Calculated properties

At the r²SCAN+rVV10 level, antipolar orthorhombic (Pbca) ZrO2 with Ca on 3.12% of the cation sites and compensating vacancies on 1.56% of the O sites (clamped to the polar phase's (111) plane at -3% biaxial strain, in its own lowest orientation, one quasi-random Zr31CaO63 cell) shows a mean Bader charge of Ca of 1.57 e, a mean Bader charge of Zr of 2.68 e and a mean Bader charge of O of -1.34 e.